DFT results

| crystal | space group | system | theory | result |
|---|---|---|---|---|
| Ti3Co3Si2Ge | P-6 | - | r²SCAN+rVV10 | density of states within about 0.4 eV of the Fermi energy 0.632 states/eV per atom; spin polarization near EF 7.07 %; maximum site-projected spin moment 0.518 Bohr magnetons |
| Pb2TiTaO6 | P4/mmm | neutral Ti interstitial, 30-atom cell | revPBE | density of states within about 0.4 eV of the Fermi energy 0.350 states/eV per atom |